Calculated properties

## regular As-As bond with added H near the interface of Al$_{2}$O$_{3}$ on As-terminated In$_{0.5}$Ga$_{0.5}$As(001), 1.2 Å into the In0.5Ga0.5As from interface 2, the lower As-terminated (001) face of In0.5Ga0.5As against Al2O3
HSE06 hybrid DFT results
remark: one site in one model
net magnetic moment (spin only) in charge state -1: 0.00 μB
H–As bond length, the shortest bond of the H atom, in charge state -1: 1.516 angstrom
IAO charge of the H atom, charge state -1: -0.01 e

## oxygen vacancy close to the interface between amorphous SiO$_{2}$ and ($\bar{2}$01) β-Ga$_{2}$O$_{3}$, 6.1 Å into the β-Ga2O3 from interface 1, at a site bonded to 4 Ga
HSE06 hybrid DFT results
remark: one site in one model
net magnetic moment (spin only) in charge state 0: 0.00 μB
minimum Ga–Ga distance across the vacancy (q = 0): 2.70 angstrom

## near-interfacial O_i defect in an a-HfO$_{2}$/a-InGaZnO$_{4}$ stack, 1.1 Å into the amorphous HfO2 from interface 2, bonded to 1 Hf + 1 O + 1 Zn at charge +2, bonded to 3 Hf at charge -2
HSE06 hybrid DFT results
remark: one site in one model
net magnetic moment (spin only) in charge state 0: 0.00 μB
length of the shortest bond formed by the O atom, with O, in the 0 charge state: 1.435 angstrom
IAO charge of the O atom, charge state 0: -0.39 e

## oxygen-vacancy–nitrogen complex near the interface of an amorphous HfO$_{2}$ film on amorphous InGaZn$_{4}$O$_{7}$, 0.2 Å into the amorphous HfO2 from interface 1
HSE06 hybrid DFT results
remark: one site in one model; the passivant doesn't stay bonded at the defect
net magnetic moment (spin only) in charge state +5: 0.00 μB
N–O bond length, the shortest bond of the N atom, in charge state +5: 1.235 angstrom
IAO charge of the N atom, charge state +5: 0.33 e

## interstitial H near the interface of GeO2 on Ge(111), 5.8 Å into the amorphous GeO2 from interface 1, bonded to 1 O at charge +1, bonded to 1 O at charge -1
HSE06 hybrid DFT results
remark: one site in one model; the H stays a proton, with its electrons on the stack's own atoms
net magnetic moment (spin only) in charge state -1: 0.00 μB
H–O bond length, the shortest bond of the H atom, in charge state -1: 0.975 angstrom
IAO charge of the H atom, charge state -1: 0.35 e

## In-on-Hf substitutional defect near the amorphous HfO$_{2}$/amorphous In$_{3}$GaZn$_{2}$O$_{8}$ heterointerface, 0.0 Å into the amorphous In3GaZn2O8 from interface 1, at a site bonded to 6 O
HSE06 hybrid DFT results
remark: one site in one model
net magnetic moment (spin only) in charge state -1: 0.00 μB
In–O bond length, the shortest bond of the In atom, in charge state -1: 2.077 angstrom
IAO charge of the In atom, charge state -1: 1.16 e

## Sb-substituted Si dangling-bond site (two Si and one O back-bonds) near the Al$_{2}$O$_{3}$/Si(001) interface, 0.6 Å into the Si from interface 2, the lower (001) face of Si against Al2O3
HSE06 hybrid DFT results
remark: one site in one model
net magnetic moment (spin only) in charge state 0: 0.00 μB
Sb–O bond length, the shortest bond of the Sb atom, in charge state 0: 2.231 angstrom
IAO charge of the Sb atom, charge state 0: 0.56 e

## N$_{2}$ (one molecule) on free-standing 1H-MoS$_{2}$ monolayer with a V_MoS6 defect, at the transition state for passing through
HSE06-D3(BJ) on r2SCAN+rVV10 geometries results
remark: the gas bonds to the opening on its way, and may stay there; the molecule can also react with the sheet
total spin moment M$_{s}$: 6 μB
size of the largest atomic magnetic moment antiparallel to the main moment, integrated over its PAW sphere: 0.23 μB
μ$_{max}$ (PAW sphere): 1.39 μB
calculated electronic bandgap at the Gamma point (periodic sheet, 74 atoms): 0.72 eV

## Si vacancy near the SiO$_{2}$/Si$_{0.75}$Ge$_{0.25}$(110) interface (Si$_{0.75}$Ge$_{0.25}$ strained to Si), 8.7 Å into the Si0.75Ge0.25 from interface 1, at a site bonded to 3 Ge + 1 Si
HSE06 hybrid DFT results
remark: one site in one model
net magnetic moment (spin only) in charge state +1: 1 μB
minimum Ge–Ge distance across the vacancy (q = +1): 3.17 angstrom
largest atomic Hirshfeld spin population, on Si, charge state +1: 0.42 μB

## Ga on Al's site near the interface of Al2O3 on GaN(0001), 3.1 Å into the amorphous Al2O3 from interface 2, the N face, (000-1), of GaN against Al2O3, at a site bonded to 4 O
HSE06 hybrid DFT results
remark: one site in one model
net magnetic moment (spin only) in charge state 0: 0.00 μB
Ga–O bond length, the shortest bond of the Ga atom, in charge state 0: 1.764 angstrom
IAO charge of the Ga atom, charge state 0: 1.17 e

## O dangling bond (backed by one Al and one H) with added H near the interface of amorphous Al2O3 on monolayer WSe2, 1.9 Å into the amorphous Al2O3 from interface 2
HSE06+D3(BJ) results
remark: one site in one model
net magnetic moment (spin only) in charge state 0: 0.00 μB

## V_O + H near the interface of m-HfO$_{2}$(001) on amorphous SiO$_{2}$, 5.9 Å into the monoclinic HfO2 from interface 1
HSE06 hybrid DFT results
remark: one site in one model; the passivant doesn't stay bonded at the defect; its depth differs with its charge
net magnetic moment (spin only) in charge state +3: 0.00 μB
H–O bond length, the shortest bond of the H atom, in charge state +3: 0.969 angstrom
IAO charge of the H atom, charge state +3: 0.38 e

## near-interfacial O_i defect in an a-Al$_{2}$O$_{3}$/a-In$_{3}$GaZn$_{2}$O$_{8}$ stack, 2.5 Å into the amorphous In3GaZn2O8 from interface 2, bonded to 1 Ga + 2 In + 1 Zn at charge +1, bonded to 3 In + 1 Zn at charge -2
HSE06 hybrid DFT results
remark: one site in one model
net magnetic moment (spin only) in charge state -2: 0.00 μB
O–In bond length, the shortest bond of the O atom, in charge state -2: 2.059 angstrom
IAO charge of the O atom, charge state -2: -0.94 e

## N-on-O substitutional defect near the amorphous Al$_{2}$O$_{3}$/amorphous InGaZn$_{4}$O$_{7}$ heterointerface, 1.0 Å into the amorphous InGaZn4O7 from interface 1, at a site bonded to 1 Al + 2 Ga + 1 Zn
HSE06 hybrid DFT results
remark: one site in one model
net magnetic moment (spin only) in charge state +2: 1 μB
N–O bond length, the shortest bond of the N atom, in charge state +2: 1.308 angstrom
IAO charge of the N atom, charge state +2: -0.43 e
largest atomic Hirshfeld spin population, on N, charge state +2: 0.60 μB

## Ge on Si's site near the interface of pseudomorphic Si0.75Ge0.25 on Si(001), 3.4 Å into the Si from interface 1, at a site bonded to 4 Si
HSE06 hybrid DFT results
remark: one site in one model
net magnetic moment (spin only) in charge state 0: 0.00 μB
Ge–Si bond length, the shortest bond of the Ge atom, in charge state 0: 2.395 angstrom
IAO charge of the Ge atom, charge state 0: -0.09 e

## near-interfacial O vacancy in the HfO$_{2}$/InP(001) heterostructure (In-terminated substrate), 2.1 Å into the amorphous HfO2 from interface 1, the upper cation-terminated (001) face of InP against HfO2, at a site bonded to 3 Hf
HSE06 hybrid DFT results
remark: one site in one model; the carrier is trapped on other atoms nearby
net magnetic moment (spin only) in charge state 0: 0.00 μB
minimum Hf–Hf distance across the vacancy (q = 0): 3.58 angstrom

## O vacancy with added 2 H near the interface of La-doped HfO2/SiO2 on Si(001), 0.2 Å into the amorphous HfO2 from interface 2, the first interface of SiO2 with HfO2
HSE06 hybrid DFT results
remark: one site in one model
net magnetic moment (spin only) in charge state +2: 0.00 μB

## N vacancy near the interface of a Si$_{3}$N$_{4}$ layer on the polar faces of Al$_{0.25}$Ga$_{0.75}$N, 5.5 Å into the amorphous Si3N4 from interface 1, the metal face, (0001), of Al0.25Ga0.75N against Si3N4, at a site bonded to 3 Si
HSE06 hybrid DFT results
remark: one site in one model; the defect moves or rebonds away from this site
net magnetic moment (spin only) in charge state +1: 0.00 μB
minimum Si–Si distance across the vacancy (q = +1): 2.32 angstrom

## interstitial hydrogen close to the interface between SiO$_{2}$ and GaN(1$\bar{1}$00), 0.1 Å into the amorphous SiO2 from interface 1, bonded to 1 O at charge +1, bonded to 1 Si at charge -1
HSE06 hybrid DFT results
remark: one site in one model; the H stays a proton, with its electrons on the stack's own atoms
net magnetic moment (spin only) in charge state 0: 1 μB
H–N bond length, the shortest bond of the H atom, in charge state 0: 1.043 angstrom
IAO charge of the H atom, charge state 0: 0.24 e
largest atomic Hirshfeld spin population, on Si, charge state 0: 0.51 μB

## S-graphene system (single atom, defect-free sheet, no substrate), at the transition state for passing through
r2SCAN+rVV10 results
remark: bonds of the sheet break open
total spin moment M$_{s}$: 0.00 μB

## an adatom of Au on free-standing monolayer WSe2 (2H) under 4% biaxial tension
HSE06 hybrid DFT results
remark: such sites, shapes and spins missed their lab check
net magnetic moment from spin at q = +1: 0.0 μB
nearest-neighbor distance of the Au atom (to Se) in the +1 charge state: 2.38 angstrom
h_Au above the outer atomic plane (q = +1): 2.26 angstrom
Q$_{B}$(Au) at q = +1: 0.19 e
net magnetic moment from spin at q = 0: 1 μB
nearest-neighbor distance of the Au atom (to Se) in the 0 charge state: 2.56 angstrom

## extra Cl atom at the dangling bond of a C atom bound to three Si atoms in the vicinity of the Al$_{2}$O$_{3}$/4H-SiC(0001) interface, 1.0 Å into the 4H-SiC from interface 2, the C face, (000-1), of 4H-SiC against Al2O3
HSE06 hybrid DFT results
remark: one site in one model
net magnetic moment (spin only) in charge state 0: 0.00 μB
Cl–C bond length, the shortest bond of the Cl atom, in charge state 0: 1.796 angstrom
IAO charge of the Cl atom, charge state 0: 0.13 e

## single Ag impurity in hydrogenated a-SiC with 42% H, charge -1, mean over cells' lowest sites
r2SCAN meta-GGA results
remark: the glass is a bond-switching model
total magnetization: 0.0 μB

## interstitial hydrogen close to the interface between HfO$_{2}$ and GaN(0001), 2.4 Å into the GaN from interface 2, the N face, (000-1), of GaN against HfO2, bonded to 1 N at charge +1, bonded to 3 Ga at charge -1
HSE06 hybrid DFT results
remark: one site in one model; its depth differs with its charge
net magnetic moment (spin only) in charge state +1: 0.00 μB
H–N bond length, the shortest bond of the H atom, in charge state +1: 1.021 angstrom
IAO charge of the H atom, charge state +1: 0.30 e

## an O vacancy with added H near the interface of SiO2 on the polar faces of 4H-SiC, 3.1 Å into the amorphous SiO2 from interface 1, the Si face, (0001), of 4H-SiC against SiO2
HSE06 hybrid DFT results
remark: one site in one model
net magnetic moment (spin only) in charge state 0: 1 μB
H–Si bond length, the shortest bond of the H atom, in charge state 0: 1.455 angstrom
IAO charge of the H atom, charge state 0: -0.17 e
largest atomic Hirshfeld spin population, on Si, charge state 0: 0.65 μB

## interstitial Ge near the interface of HfO2/SiO2 on Si0.75Ge0.25(001) strained to Si, 7.0 Å into the Si0.75Ge0.25 from interface 4, the lower (001) face of Si0.75Ge0.25 against SiO2, bonded to 2 Ge + 4 Si at charge +2, bonded to 3 Si at charge -2
HSE06 hybrid DFT results
remark: one site in one model
net magnetic moment (spin only) in charge state -2: 0.00 μB
Ge–Si bond length, the shortest bond of the Ge atom, in charge state -2: 2.329 angstrom
IAO charge of the Ge atom, charge state -2: -0.34 e

## P on Si's site with added H near the interface of Si4O5N2 on Si(001), 7.7 Å into the Si from interface 1
HSE06 hybrid DFT results
remark: one site in one model
net magnetic moment (spin only) in charge state 0: 0.00 μB

## F_ad on free-standing ML 2H-WTe$_{2}$
HSE06 hybrid DFT results
remark: such sites, shapes and spins missed their lab check
net magnetic moment from spin at q = +1: 0.0 μB
nearest-neighbor distance of the F atom (to Te) in the +1 charge state: 1.93 angstrom
h_F above the outer atomic plane (q = +1): 1.46 angstrom
Q$_{B}$(F) at q = +1: -0.70 e
net magnetic moment from spin at q = 0: 1 μB
nearest-neighbor distance of the F atom (to Te) in the 0 charge state: 2.09 angstrom

## O interstitial close to the Si(111)/SiO$_{2}$ interface, 5.6 Å into the amorphous SiO2 from interface 2, bonded to 2 Si at charge 0, bonded to 2 Si at charge -2
HSE06 hybrid DFT results
remark: one site in one model; the defect moves or rebonds away from this site
net magnetic moment (spin only) in charge state -1: 1 μB
O–Si bond length, the shortest bond of the O atom, in charge state -1: 1.596 angstrom
IAO charge of the O atom, charge state -1: -0.89 e
largest atomic Hirshfeld spin population, on O, charge state -1: 0.81 μB

## interstitial H near the interface of amorphous La2O3 on amorphous SiO2, 5.3 Å into the amorphous La2O3 from interface 2, bonded to 1 O at charge +1, bonded to 3 La at charge -1
HSE06 hybrid DFT results
remark: one site in one model
net magnetic moment (spin only) in charge state +1: 0.00 μB
H–O bond length, the shortest bond of the H atom, in charge state +1: 0.977 angstrom
IAO charge of the H atom, charge state +1: 0.36 e

## W on Hf's site near the interface of amorphous HfO2 on monolayer WSe2, 3.4 Å into the amorphous HfO2 from interface 1, at a site bonded to 6 O
HSE06+D3(BJ) results
remark: one site in one model
net magnetic moment (spin only) in charge state -2: 0.00 μB
W–O bond length, the shortest bond of the W atom, in charge state -2: 2.038 angstrom
IAO charge of the W atom, charge state -2: 1.24 e

## O vacancy with 2 neighboring O replaced by 2 N, near the a-Al$_{2}$O$_{3}$/a-SiO$_{2}$ interface, 0.6 Å into the amorphous Al2O3 from interface 1
HSE06 hybrid DFT results
remark: one site in one model; involves a charge at which two N have bonded as N2 or its anion; the defect moves or rebonds away from this site
net magnetic moment (spin only) in charge state +3: 1 μB
largest atomic Hirshfeld spin population, on N, charge state +3: 0.58 μB